Computed values

- O3TaTl [R-3]: PBE density 6.92 g/cm3, formation energy with respect to competing phases -76 meV/atom, cohesive energy Ec 6.18 eV atom⁻¹
- LuOs2SiTa [P4/mbm]: PBE density 15.05 g/cm3, formation energy with respect to competing phases 211 meV/atom, cohesive energy Ec 7.06 eV atom⁻¹, electronic DOS g(EF) 0.49 per eV per atom
- LaLiO6Tc2 [R32]: r²SCAN computed Eg (direct) 1.54 eV
- AlTe2Tl [I-4m2]: r2SCAN+rVV10 density 6.36 g/cm3, formation energy with respect to competing phases 77 meV/atom, cohesive energy Ec 3.25 eV atom⁻¹